Calculated properties

Compound & Space group & System & Functional & Result \\
\hline
PdCuSb$_2$ & #164 & - & vdW-DF2 & average DOS within approximately ±0.2 eV of the Fermi level 0.433 states/eV per atom \\
NbIrCoAl & #216 & - & optB86b-vdW+SOC & average DOS within approximately ±0.2 eV of the Fermi level 0.322 states/eV per atom; maximum local spin moment 1.485 Bohr magnetons; magnitude of the largest atomic orbital magnetic moment 0.027 Bohr magnetons \\
LaTaGe & #129 & - & HSE06 hybrid DFT & average DOS within approximately ±0.2 eV of the Fermi level 0.525 states/eV per atom \\
half-Heusler MgPtSb & - & +1% (110) biaxial strain, out-of-plane dimension fixed & r2SCAN meta-GGA & average DOS within approximately ±0.2 eV of the Fermi level 0.400 states/eV per atom; average v$_F$ 8.300 10⁵ m/s; strain energy 2.970 meV/atom; half-trace of the in-plane stress tensor (compression negative) 2.228 GPa \\
Hf$_6$NiGe$_2$ & #189 & - & r2SCAN meta-GGA & average DOS within approximately ±0.2 eV of the Fermi level 0.801 states/eV per atom \\
LaAuSeTe & #166 & cell parameters taken from LaAgSeTe & r2SCAN meta-GGA & average DOS within approximately ±0.2 eV of the Fermi level 0.031 states/eV per atom \\
Ga3NAs2 & P3m1 & -1.2% biaxial strain in the (10-10) plane & r2SCAN meta-GGA & average DOS within approximately ±0.2 eV of the Fermi level 0.070 states/eV per atom; strain energy 2.320 meV/atom; half-trace of the in-plane stress tensor (compression negative) -1.702 GPa \\
GdNiAs & #194 & - & DFT (PBEsol) & average DOS within approximately ±0.2 eV of the Fermi level 0.369 states/eV per atom; DOS spin polarization near E$_F$ 35.14 %; polycrystalline shear modulus in the Voigt-Reuss-Hill approximation 53.89 GPa; Young's modulus (Voigt–Reuss–Hill average) 139.9 GPa; C$_{11}$ 218.4 GPa; C$_{12}$ 107.4 GPa \\